Computed values

We ran GGA-PBE on O6 Pb2 Sn1 Ti1 in Fm-3m (+2% uniaxial deformation along [001]) and found that its energy relative to the unstrained cell is 3.003 meV/atom and its uniaxial stress, positive in tension is 3.618 GPa.
When B4 La2 Pt3 Ru3 in P6/mmm ((10-10) biaxial strain, ε∥ = -3%, ε⊥ = 0) is calculated with PET-OMat-S (machine-learned potential), the energy relative to the unstrained cell is 39.34 meV/atom and the mean in-plane stress, positive in tension is -16.07 GPa.
We ran WC on h-ScN in P6_3/mmc (-3% uniaxial deformation along [0001]) (remark: doubtful: it includes the strain energy of another functional's geometry) and found that its energy relative to the unstrained cell is 14.67 meV/atom.
When fluorite-type PtAl2 (under biaxial strain of +1% in the (001) plane) is calculated with MACE-MPA-0 (machine-learned potential), the energy relative to the unstrained cell is 1.326 meV/atom and the mean in-plane stress, positive in tension is 1.246 GPa.